DFT results

formula & symmetry & system & functional & energy gap E$_g$ of the r²SCAN calculation used as input to G₀W₀ [eV] \\
\hline
BaV2F12 & R-3m & - & derived from DFT (r²SCAN) & 3.48 \\
GeO2 & Pnma & - & derived from DFT (r²SCAN) & 3.00 \\
Ag$_2$MgS$_4$Si & No. 121 & - & derived from DFT (r²SCAN) & 1.98 \\
GeH$_6$N$_2$S$_6$Zn & No. 24 & start: r²SCAN & derived from DFT (r²SCAN) & 3.07 \\
RbLi(NO3)2 & R-3 & - & derived from DFT (r²SCAN) & 3.17 \\
O$_4$Sr$_2$V & No. 139 & start: r²SCAN & DFT (r²SCAN) & 0.43 \\
BiCdFeO$_6$Sr & No. 146 & - & DFT (r²SCAN) & 0.50 \\
AlNO$_4$ & No. 216 & - & derived from DFT (r²SCAN) & 1.26 \\
F$_{12}$K$_2$Rb$_2$SiTi & No. 166 & - & derived from DFT (r²SCAN) & 5.40 \\
AgCuCdSiSe4 & I-4 & - & derived from DFT (r²SCAN) & 0.67 \\
VSi$_{19}$CN$_{29}$H$_{10}$ & No. 1 & start: r²SCAN & derived from DFT (r²SCAN) & 0.84 \\
Rb12GaGe4NbS18 & Cm & start: r²SCAN & derived from DFT (r²SCAN) & 0.80 \\
AsCaK$_8$O$_{24}$ReSrW$_4$ & No. 146 & - & derived from DFT (r²SCAN) & 3.02 \\
BaS3O9 & P2/c & - & derived from DFT (r²SCAN) & 3.22 \\
Pb3SnTe4 & P4/mmm & - & derived from DFT (r²SCAN) & 0.53 \\
AgCs$_2$HS$_5$W & No. 25 & - & derived from DFT (r²SCAN) & 0.78 \\
F$_6$HgPb$_2$ & No. 64 & - & derived from DFT (r²SCAN) & 3.11 \\
Cs12TiPb5Sn3S4 & P1 & start: r²SCAN & derived from DFT (r²SCAN) & 1.05 \\
AgKNO$_4$Rb & No. 29 & start: r²SCAN & derived from DFT (r²SCAN) & 1.00 \\
cubic Co$_3$O$_4$ & - & start: r²SCAN & DFT (r²SCAN) & 1.31 \\
Al$_3$Mg$_3$N$_5$ & No. 160 & - & derived from DFT (r²SCAN) & 2.13 \\
Rb4Ti2NH2OF15 & P1 & - & derived from DFT (r²SCAN) & 3.29 \\
AlF$_6$RbZn & No. 74 & - & derived from DFT (r²SCAN) & 5.63 \\
cooperite (PtS) & - & - & derived from DFT (r²SCAN) & 0.85 \\
As$_2$Rb$_6$S$_4$Se$_3$Te & No. 8 & - & derived from DFT (r²SCAN) & 1.75 \\
F$_{23}$H$_6$Li$_6$O$_3$V$_3$Zn & No. 143 & - & derived from DFT (r²SCAN) & 3.22 \\
N$_3$O$_9$Tl & No. 167 & start: r²SCAN & derived from DFT (r²SCAN) & 1.80 \\
BaV2O2F8 & P622 & start: r²SCAN & derived from DFT (r²SCAN) & 3.92 \\
Cs$_8$Pb$_3$S$_4$Sn$_2$ & No. 1 & start: r²SCAN & derived from DFT (r²SCAN) & 1.06 \\
AsK$_3$S$_3$Te & No. 62 & start: r²SCAN & derived from DFT (r²SCAN) & 2.06 \\
AsMg$_2$N$_3$ & No. 36 & - & derived from DFT (r²SCAN) & 3.31 \\
F$_6$GeTi & No. 148 & start: r²SCAN & derived from DFT (r²SCAN) & 4.04 \\